{"formula": "Na-Al compound Na₅Al₂", "sg": "R-3m, #166", "xc": "optB86b-vdW", "volume [Å³ per atom]": 26}
{"formula": "B4PAsSb2", "sg": "Pmm2", "case": "at 4 GPa", "xc": "DFT-HSE06", "lattice constant a [Å]": 3.453, "lattice constant b [Å]": 3.455, "lattice constant c [Å]": 9.828, "density [g/cm³]": 5.562, "mean distance to the nearest neighbour [Å]": 2.095, "shortest distance from P to its first shell of neighbours [Å]": 2.018}